Computed values

Task: estimate the EAM (force field) result for Co5 Pd2 (C2/m).
Answer: bulk modulus B 178 GPa

Q: What does PBEsol give for Au1 Co1 S2 (P2/c)?
A: The bulk modulus B is 127 GPa.

Task: estimate the SevenNet-l3i5+D3(BJ) (machine-learned potential) result for ordered BiTa$_{0.5}$Nb$_{0.5}$O$_4$ (P2/c).
Answer: bulk modulus B 125 GPa

Q: What does PBEsol give for Br2 Ca1 Cl1 Na1 (Cmcm)?
A: The bulk modulus B is 23 GPa.

Task: estimate the PET-MAD-S 1.6 (machine-learned potential) result for B11 TiAg (P4/nmm).
Answer: bulk modulus B 109 GPa

Task: estimate the LDA result for Cd1 Hg1 Te3 Zn1 (P3m1).
Answer: bulk modulus B 56 GPa

Task: estimate the PBEsol result for Cd1 La1 P1 Te1 (R$\bar{3}$m).
Answer: bulk modulus B 28 GPa

Q: What does PBEsol give for Al1 Pd2 Y1 (P6$_3$/mmc)?
A: The bulk modulus B is 116 GPa.

Task: estimate the PET-OMat-S (machine-learned potential) result for Ir1 Li1 Sn1 Zr1 (F$\bar{4}$3m).
Answer: bulk modulus B 137 GPa

Q: What does PBEsol give for ZrTe (P-6m2)?
A: The bulk modulus B is 105 GPa.

Q: What does PBEsol give for Ir2 La1 Si1 Sn1 (I4mm)?
A: The bulk modulus B is 138 GPa.

Task: estimate the PBEsol+D3(BJ) result for Ag1 Mg1 Rb1 Te2 (I$\bar{4}$m2).
Answer: bulk modulus B 30 GPa

Q: What does PET-MAD-S 1.6+D3(BJ) (machine-learned potential) give for C18 Cl12 (C2/c)?
A: The bulk modulus B is 7 GPa.

Q: What does r²SCAN give for Ag1 Cu2 Se4 V1 (P$\bar{4}$2m)?
A: The bulk modulus B is 32 GPa.

Q: What does HSE06 give for H6 La1 Rh1 (R$\bar{3}$m)?
A: The bulk modulus B is 70 GPa.

Q: What does HSE06 give for Pd5 Si1 Ti1 (P4/mmm)?
A: The bulk modulus B is 191 GPa.

Q: What does MACE-MPA-0 (machine-learned potential) give for N1 Sn1 Zr3 (Cmcm)?
A: The bulk modulus B is 143 GPa.

Q: What does PBEsol give for Hg5 S4 Te2 Zn1 (P3m1)?
A: The bulk modulus B is 52 GPa.

Task: estimate the r²SCAN result for Ge2 Lu2 Zn1 (Immm) (on the lattice of Lu2ZnSi2).
Answer: bulk modulus B 110 GPa

Q: What does EAM (force field) give for Fe2 Ni3 Pt1 (R$\bar{3}$m)?
A: The bulk modulus B is 179 GPa.

Task: estimate the r²SCAN result for Ta2 Ti1 W8 (C2/m).
Answer: bulk modulus B 273 GPa

Task: estimate the HSE06 result for LuSF (P4/nmm).
Answer: bulk modulus B 117 GPa

Q: What does SevenNet-l3i5 (machine-learned potential) give for Fe4IrCoSi2 (P-4m2)?
A: The bulk modulus B is 274 GPa.

Q: What does PET-OMat-S (machine-learned potential) give for Ag3 Zn8 (C2/m)?
A: The bulk modulus B is 79 GPa.

Task: estimate the PBEsol result for B2 Fe2 Mn1 (P4/mbm).
Answer: bulk modulus B 249 GPa

Q: What does SevenNet-l3i5 (machine-learned potential) give for GaIn3N3As (P3m1)?
A: The bulk modulus B is 87 GPa.

Task: estimate the PET-MAD-S 1.6 (machine-learned potential) result for Al1 Au7 (P$\bar{1}$) (remark: doubtful).
Answer: bulk modulus B 111 GPa

Task: estimate the r²SCAN result for ordered AgAl$_{0.5}$Ga$_{0.5}$S$_2$ (I$\bar{4}$2m).
Answer: bulk modulus B 70 GPa

Task: estimate the PBEsol result for Cs2TlAlCl6 (Fm-3m) (on the lattice of Cs2TlRhCl6).
Answer: bulk modulus B 29 GPa

Q: What does r²SCAN give for La1 O6 Sb1 Zr1 (P312)?
A: The bulk modulus B is 137 GPa.

Q: What does r²SCAN give for Ca2Sc3Se6 (C2/m) (on the lattice of Ca2Sc3S6)?
A: The bulk modulus B is 92 GPa.

Task: estimate the r²SCAN result for Al1 H1 P1 Rb1 (P6$_3$mc).
Answer: bulk modulus B 42 GPa